Crystal; Symmetry; Case; Functional; Remark; Result
Li2AlCoO4; P2/m; -; hybrid DFT (HSE06); -; lowest optical phonon at the zone centre (negative if imaginary) 235.5 cm⁻¹
MgCd2STe2; C2; -; DFT (r2SCAN); doubtful; lowest optical phonon at the zone centre (negative if imaginary) 24.05 cm⁻¹
Si5C3; R3m; -2% uniaxial strain along [0001]; DFT (r2SCAN); -; lowest optical phonon at the zone centre (negative if imaginary) 106.0 cm⁻¹
Cd5Zn; P-6m2; -; DFT (PBEsol); -; lowest optical phonon at the zone centre (negative if imaginary) 26.89 cm⁻¹
Ba2InO3F; P4/nmm; -; hybrid DFT (HSE06); -; lowest optical phonon at the zone centre (negative if imaginary) 41.70 cm⁻¹
ordered InP0.5As0.5; P3m1; (0001) in-plane biaxial strain of +2.4%, no out-of-plane cell relaxation; DFT (PBEsol); -; lowest optical phonon at the zone centre (negative if imaginary) 37.48 cm⁻¹
CsZn4BiAs2; P4/mmm; -1% uniaxial strain along [001]; hybrid DFT (HSE06); -; lowest optical phonon at the zone centre (negative if imaginary) -44.40 cm⁻¹
Mg2ScPd2; C2/m; under uniaxial strain of +0.8% in the [001] direction; hybrid DFT (HSE06); -; lowest optical phonon at the zone centre (negative if imaginary) 84.39 cm⁻¹
TiO; P-62m; +4.5% (0001) biaxial strain; hybrid DFT (HSE06); -; lowest optical phonon at the zone centre (negative if imaginary) 251.3 cm⁻¹
Sr2HfO4; Pbam; -; DFT (PBEsol); -; "lowest optical phonon at the zone centre (negative if imaginary) 59.93 cm⁻¹; mean electronic relative permittivity 4.062; long-wavelength refractive index (mean over directions) 2.015"
RbBaF3; R3c; -; PET-MAD-S 1.6 (machine-learned potential); -; lowest optical phonon at the zone centre (negative if imaginary) 80.31 cm⁻¹
kesterite Cu2ZnGeTe4; -; (001) in-plane biaxial strain of -1.5%, no out-of-plane cell relaxation; DFT (r2SCAN); -; lowest optical phonon at the zone centre (negative if imaginary) 54.27 cm⁻¹
FeAu2Cu; P4/mmm; -; PET-OMat-S (machine-learned potential); -; lowest optical phonon at the zone centre (negative if imaginary) 67.90 cm⁻¹
Zr2Au4ZnAl; P-3m1; -; DFT (PBEsol); -; lowest optical phonon at the zone centre (negative if imaginary) 57.58 cm⁻¹
Ca6ZrSe8; Fm-3m; at 2 GPa; DFT (r2SCAN); -; "lowest optical phonon at the zone centre (negative if imaginary) 78.65 cm⁻¹; mean electronic relative permittivity 5.488; long-wavelength refractive index (mean over directions) 2.343; birefringence (extraordinary less ordinary index) 0.000"
MgCu2SiS4; I-42m; -; DFT (r2SCAN); -; "lowest optical phonon at the zone centre (negative if imaginary) 86.67 cm⁻¹; mean electronic relative permittivity 6.057; long-wavelength refractive index (mean over directions) 2.461; birefringence (extraordinary less ordinary index) 0.089"
ordered Ge0.25Si0.75C; P-4m2; -; DFT (r2SCAN); -; "lowest optical phonon at the zone centre (negative if imaginary) 215.0 cm⁻¹; mean electronic relative permittivity 6.777; long-wavelength refractive index (mean over directions) 2.603"
AgAu2PS4; I-42m; -; DFT (PBEsol); -; lowest optical phonon at the zone centre (negative if imaginary) -41.49 cm⁻¹
AuCd2AlSe4; I-42m; same cell size and shape as AgCd2AlSe4; DFT (PBEsol); -; lowest optical phonon at the zone centre (negative if imaginary) 11.48 cm⁻¹
HfAuAl; P6_3/mmc; -; HSE12; -; lowest optical phonon at the zone centre (negative if imaginary) -127.9 cm⁻¹
AgRhSe2; R-3m; -; DFT (LDA); -; lowest optical phonon at the zone centre (negative if imaginary) 60.46 cm⁻¹
InGa2Al3As4Sb2; Cm; under uniaxial strain of +3% in the [100] direction; DFT (r2SCAN); -; lowest optical phonon at the zone centre (negative if imaginary) 47.30 cm⁻¹
MgCu2SnSSe3; Cm; -; DFT (PBEsol); -; lowest optical phonon at the zone centre (negative if imaginary) 54.64 cm⁻¹
ordered Ba0.25Sr0.5Ca0.25Te; P2/m; +1% (100) biaxial strain; DFT (PBEsol); -; "lowest optical phonon at the zone centre (negative if imaginary) 44.93 cm⁻¹; mean electronic relative permittivity 6.388; long-wavelength refractive index (mean over directions) 2.527"
ordered Cd0.625Hg0.375S; P3m1; -; PET-OMat-S (machine-learned potential); -; lowest optical phonon at the zone centre (negative if imaginary) 16.55 cm⁻¹
Li2CdGeSe2Te2; Fmm2; +2% biaxial strain in the (010) plane, other dimensions held; DFT (r2SCAN); -; lowest optical phonon at the zone centre (negative if imaginary) 44.21 cm⁻¹
Pd2Cd3; P-3m1; -; HSE03; -; lowest optical phonon at the zone centre (negative if imaginary) 80.57 cm⁻¹
CsTlTiF6; P312; -; DFT (PBEsol); -; "lowest optical phonon at the zone centre (negative if imaginary) -33.17 cm⁻¹; mean electronic relative permittivity 2.364; long-wavelength refractive index (mean over directions) 1.538"
In4N3As; Pm; on the lattice of In4N3P; GFN1-xTB (tight binding); -; lowest optical phonon at the zone centre (negative if imaginary) 21.67 cm⁻¹
Ca3Ag2Ga; P4/mmm; -; DFT (PBEsol); -; lowest optical phonon at the zone centre (negative if imaginary) 66.37 cm⁻¹
NaGaSe2; P-3m1; -; hybrid DFT (HSE06); -; lowest optical phonon at the zone centre (negative if imaginary) 104.6 cm⁻¹
LiMgInO3; Imm2; -; DFT (PBEsol); -; "lowest optical phonon at the zone centre (negative if imaginary) 171.4 cm⁻¹; mean electronic relative permittivity 3.977; long-wavelength refractive index (mean over directions) 1.994"